Q: What does PBEsol + dilute-defect thermodynamics give for a Rh vacancy defect in orthorhombic Rh$_{2}$Si (space group Pnma, No. 62) (Rh site, Wyckoff 4c, nearest neighbor Si, d$_{NN}$ = 2.39 Å) (remark: not checked against measurements)?
A: The effective E$_{f}$ of the defect in stoichiometric material at low T is 1.56 eV.

Q: What does PBEsol + dilute-defect thermodynamics give for Al vacancy in Zr4Al3 (space group P6/mmm) (remark: not checked against measurements)?
A: The effective E$_{f}$ of the defect in stoichiometric material at low T is 2.01 eV.